DFT results

antifluorite Mg2Ge in Fm-3m, cubic, +2% isotropic strain within the (111) plane by DFT (PBEsol) -> energy relative to the unstrained cell 6.200 meV/atom, mean in-plane stress, positive in tension 2.276 GPa